Formula	Symmetry	Theory	Result
MgZn3C4O12	R-3, #148	DFT (r2SCAN)	electron effective mass in the ab plane 0.59 m0; effective electron mass in the c direction 3.0 m0
LiBaCrF6	P21/c	r2SCAN+U	effective mass of electrons along the crystallographic b axis 24 m0; m_e* at 2° from the ab-plane normal 25 m0
BaLa4Ti4O15	P3c1	DFT (r2SCAN)	electron effective mass in the ab plane 2.4 m0
C5H6ClN3O3	P21/c, #14	r2SCAN+rVV10	electron effective mass along [100] 1.5 m0
MoTaHfO6	P-31c, #163	r2SCAN+U	electron effective mass in the ab plane 1.2 m0; effective electron mass in the c direction 1.3 m0
NdCeGeCl2	P3m1, #156	r2SCAN+rVV10	electron effective mass in the ab plane 0.29 m0; effective electron mass in the c direction 0.77 m0
Rh2Te2IBr	Cm, #8	r2SCAN+rVV10	electron effective mass at 11° from [10−1] 0.34 m0; effective mass of electrons along the crystallographic b axis 0.35 m0; electron eff. mass (29° off the (100) normal) 0.67 m0
C2H7AgN6O	P21/c, #14	r2SCAN+rVV10	conduction-band effective mass at 16° from the a axis 1.6 m0; m_e* at 16° from the ab-plane normal 3.1 m0
RhFeMgO4	P4122, #91	r2SCAN+U	effective electron mass in the c direction 19 m0
C10H24Ga2I6P2	P-1, #2	r2SCAN+rVV10	m_e* at 21° from b 1.5 m0; electron effective mass at 17° from [1−11] 2.3 m0; electron eff. mass (17° off the (100) normal) 7.7 m0
BaTm2NiO5	Immm	r2SCAN+U	effective electron mass in the c direction 0.56 m0; electron effective mass along [100] 0.76 m0; effective mass of electrons along the crystallographic b axis 1.0 m0
MnPbKBr6	P-31c, #163	r2SCAN+U+rVV10	electron effective mass in the ab plane 1.2 m0; effective electron mass in the c direction 3.6 m0
Al2InP3	Cc, #9	DFT (r2SCAN)	effective mass of electrons along the crystallographic b axis 0.28 m0; electron eff. mass (33° off the (100) normal) 0.32 m0; electron effective mass at 33° from the c axis 0.65 m0
Li2S2O6·2H2O	Pnma	r2SCAN+rVV10	electron effective mass along [100] 1.6 m0; effective mass of electrons along the crystallographic b axis 1.6 m0
Be2MgCs2Se4	C2/m, #12	r2SCAN+rVV10	effective mass of electrons along the crystallographic b axis 0.46 m0; electron eff. mass (2° off the (100) normal) 0.81 m0; electron effective mass at 2° from the c axis 1.4 m0
Ca6N2Te3	R-3c, #167	r2SCAN+rVV10	electron effective mass in the ab plane 1.7 m0; effective electron mass in the c direction 0.78 m0
AlNiGd3S7	P63, #173	DFT (r2SCAN)	electron effective mass in the ab plane 8.7 m0; effective electron mass in the c direction 5.3 m0
K2Cs2OCl2	I4/mmm, #139	r2SCAN+rVV10	electron effective mass in the ab plane 0.44 m0; effective electron mass in the c direction 0.53 m0
Ta2Ag2O3F6	P212121, #19	DFT (r2SCAN)	electron effective mass along [100] 5.1 m0; effective electron mass in the c direction 39 m0; effective mass of electrons along the crystallographic b axis 41 m0
Sc3RhS6	R-3	DFT (r2SCAN)	electron effective mass in the ab plane 1.0 m0; effective electron mass in the c direction 1.2 m0
PbMgS2O8	C2/m, #12	DFT (r2SCAN)	effective mass of electrons along the crystallographic b axis 1.2 m0; electron effective mass at 7° from [10−1] 1.4 m0; effective electron mass m*_e (∥ [101]) 1.8 m0
BaTe3	P-421m, #113	r2SCAN+rVV10	electron effective mass in the ab plane 0.44 m0; effective electron mass in the c direction 1.2 m0
ThHfN2Se	P21/m	DFT (r2SCAN)	m_e* at 13° from the ab-plane normal 0.76 m0; effective mass of electrons along the crystallographic b axis 0.93 m0; conduction-band effective mass at 13° from the a axis 2.5 m0
NdTeCl	P4/nmm, #129	r2SCAN+rVV10	electron effective mass in the ab plane 0.30 m0; effective electron mass in the c direction 0.81 m0
Ba2GaAsO	P21/m	r2SCAN+rVV10	effective mass of electrons along the crystallographic b axis 0.15 m0; conduction-band effective mass at 20° from the a axis 0.18 m0; electron effective mass at 7° from [101] 1.0 m0
RbTlC2O6	C2/c, #15	DFT (r2SCAN)	effective mass of electrons along the crystallographic b axis 0.46 m0; conduction-band effective mass at 4° from the a axis 0.51 m0; m_e* at 4° from the ab-plane normal 3.2 m0
IrScFeO6	P-31c, #163	r2SCAN+U	electron effective mass in the ab plane 1.1 m0; effective electron mass in the c direction 0.88 m0
VCrLa2S6	P21/c, #14	DFT (r2SCAN)	effective mass of electrons along the crystallographic b axis 2.0 m0; electron effective mass at 5° from the c axis 2.3 m0; electron eff. mass (5° off the (100) normal) 12 m0
LaPrH2Cl4	P-6m2	r2SCAN+rVV10	electron effective mass in the ab plane 3.2 m0
TiGaSr2S5	Cmc21, #36	DFT (r2SCAN)	electron effective mass along [100] 11 m0
ReCs3H8	I-42m, #121	DFT (r2SCAN)	electron effective mass in the ab plane 0.89 m0; effective electron mass in the c direction 25 m0
Pb2Se5	P1, #1	r2SCAN+rVV10	conduction-band effective mass at 2° from the a axis 0.12 m0; electron effective mass at 2° from the normal to the ac plane 1.4 m0; electron effective mass at 3° from the c axis 3.0 m0